Simulation summary

| Compound | Symmetry | measured | Functional | Birefringence Δn | n |
|---|---|---|---|---|---|
| Ti₅Cr₄GeO₁₈ | P1̄ | - | HSE06, on the structure from r2SCAN+U, of the electrons alone, at long wavelengths | 0.150 | 2.297 |
| HfB2O5 | Pbcn | - | r2SCAN, of the electrons alone, at long wavelengths | 0.148 | 1.745 |
| M-yttrium tantalate | - | - | r2SCAN, of the electrons alone, at long wavelengths | 0.118 | 2.071 |
| Mg₂SrO₃ | Immm | - | r2SCAN0, of the electrons alone, at long wavelengths | 0.033 | 1.745 |
| Sn₇TiO₁₆ | Immm | - | r2SCANh, of the electrons alone, at long wavelengths | 0.123 | 2.032 |
| WTiMgO₆ | R3 | - | r2SCAN, of the electrons alone, at long wavelengths | 0.104 | 2.242 |
| IrB | F-43m | - | HSEsol, of the electrons alone, at long wavelengths | 0.000 | 6.500 |
| ordered Sc₀.₂₅Al₀.₇₅N | Amm2 | - | r2SCAN, of the electrons alone, at long wavelengths | 0.024 | 2.218 |
| Nb₂Ta₂AgLi₃O₁₂ | Pn3̄ | - | HSE06, of the electrons alone, at long wavelengths | 0.000 | 2.259 |
| RbNbO3 | P4mm | - | r2SCAN, of the electrons alone, at long wavelengths | 0.307 | 1.973 |
| MgLa₂O₄ | P4₂/ncm | - | r2SCAN, of the electrons alone, at long wavelengths | 0.085 | 2.109 |
| W₃AlO₈ | P1̄ | - | PBEsol+U, on the structure from r2SCAN+U, of the electrons alone, at long wavelengths | 0.139 | 2.404 |
| NaAlC₂N₄ | Pnnm | - | B3LYP, of the electrons alone, at long wavelengths | 0.463 | 1.784 |
| MgKAsO₄ | P6₃ | - | r2SCAN, of the electrons alone, at long wavelengths | 0.014 | 1.556 |
| NaCa2BiTi4O12 | Pm | - | r2SCANh, of the electrons alone, at long wavelengths | 0.081 | 2.240 |
| Hg₂WO₄ (mercurous tungstate) | C2/c | - | r2SCANh, of the electrons alone, at long wavelengths | 0.463 | 2.300 |
| K₂Hf₃O₈ | P2₁/m | - | r2SCAN0, of the electrons alone, at long wavelengths | 0.104 | 1.751 |
| ZnCN₂ (zinc cyanamide) | R3̄m | - | r2SCAN, of the electrons alone, at long wavelengths | 0.762 | 2.119 |
| LiGaTiGeO6 | P1 | - | r2SCAN, of the electrons alone, at long wavelengths | 0.256 | 2.015 |
| CuSrBSe₃ | P2₁ | - | HSE06, of the electrons alone, at long wavelengths | 0.428 | 2.295 |
| AlBO₃ (aluminum orthoborate) | C2/c | - | r2SCAN, of the electrons alone, at long wavelengths | 0.063 | 1.596 |
| WNpO₆ | I4/m | - | HSE06, on the structure from r2SCAN+U, of the electrons alone, at long wavelengths | 0.015 | 2.458 |
| Nb₂Ti₂Zn₂MgO₁₂ | R3̄ | - | HSE06, of the electrons alone, at long wavelengths | 0.310 | 2.135 |
| SrZnC₂N₄ | Ccce | - | r2SCANh, of the electrons alone, at long wavelengths | 0.458 | 1.901 |
| CuBF₅ | Pnma | - | HSE06, on the structure from r2SCAN+U+rVV10, of the electrons alone, at long wavelengths | 0.071 | 1.429 |
| brannerite-type magnesium metavanadate | C2/m | - | r2SCAN+U, of the electrons alone, at long wavelengths | 0.375 | 2.165 |
| W₂MgO₇ | P2₁/m | - | r2SCANh, of the electrons alone, at long wavelengths | 0.253 | 1.859 |
| GaBiO₃ | R3c | - | HSE06, of the electrons alone, at long wavelengths | 0.050 | 2.259 |
| BaAl₂O₄ (barium aluminate) | P3̄1m | BaAl2O4 (P63): refractive index = 1.683 (at 589 nm) | r2SCANh, of the electrons alone, at long wavelengths | 0.007 | 1.687 |
| ZrHf₂GeO₈ | I4̄2m | - | r2SCAN, of the electrons alone, at long wavelengths | 0.072 | 2.147 |
| Al₇O₂₃P₅ | P1 | - | r2SCAN, of the electrons alone, at long wavelengths | 0.010 | 1.502 |
| ThSrP₂ | I4₁/amd | - | r2SCAN, of the electrons alone, at long wavelengths | 0.238 | 3.366 |